Calculated properties

trigonal Bi₃Ni₂ (No. 164) was studied in r²SCAN (remark: doubtful: it includes the strain energy of another functional's geometry), where its formation energy per atom equals 0.20 eV/atom.
Within GGA-PBE, Ho8FeRh4B12 (C2/m) is found to have a volume per atom of 14.1 Å³ per atom.
Within GGA-PBE, monoclinic NiFe₃P₄ (No. 6) is found to have a DOS near EF (about ±0.2 eV) of 0.398 states/eV per atom.
tetragonal AlScLuN₃ (No. 107) was studied in PET-OMat-S (machine-learned potential), where its formation energy per atom equals -1.56 eV/atom.
Ag2TaNbO6 (R-3) was studied in HSE06@PBE, where its calculated minimum direct band gap equals 3.651 eV.
Within GGA-PBEsol, GdPt5 (P6/mmm) is found to have a net magnetization of 1.15 μ_B/atom.
Within GGA-PBE, orthorhombic NiCoGe₂ (No. 26) is found to have a volume per atom of 13.5 Å³ per atom.
tetragonal W₂NbGe₃Si₃ (No. 107) (+2% biaxial strain in the (100) plane, other dimensions held) was studied in PET-OMAD-S (machine-learned potential), where its energy relative to the unstrained structure equals 15.26 meV per atom and its direction-averaged in-plane stress σip (positive for tension) equals 8.077 GPa.
hexagonal ordered Ta₀.₅Nb₀.₅Te₂ (No. 187) (+1% biaxial strain in the (0001) plane) was studied in r²SCAN, where its DOS near EF (about ±0.2 eV) equals 0.936 states/eV per atom.
Within r²SCAN, an atomically thin sheet of CrOBr is found to have a maximum local spin moment of 2.896 μ_B.
trigonal Ga₄Te₂SeS (No. 156) was studied in PBE+D3(BJ), where its G_VRH equals 17.79 GPa, its VRH-averaged elastic modulus E equals 44.62 GPa, its elastic constant C11 equals 81.91 GPa, its elastic constant C12 equals 21.24 GPa and its elastic constant C13 equals 14.32 GPa.
An atomically thin sheet of SnTiS₄ (+1.2% biaxial strain in its plane) was studied in GGA-PBE, where its electron affinity χ equals 6.35 eV.
Within GGA-PBE, Hf2N2S (P-3m1) is found to have a static dielectric constant of 24.5.
Within LDA+U, tetragonal PbOS (No. 129) is found to have a DOS near EF (about ±0.2 eV) of 0.690 states/eV per atom.
orthorhombic CrNi₂O₅ (No. 63) was studied in r²SCAN, where its calculated lowest unoccupied minus highest occupied band energy on the Brillouin-zone sampling grid (can exceed the band gap, 0 if smaller than 0.1 eV) equals 0.00 eV.
Within GGA-PBE, trigonal InSc₂N₃ (No. 164) (at 1.5 GPa) is found to have an electron effective mass of 0.52 m₀.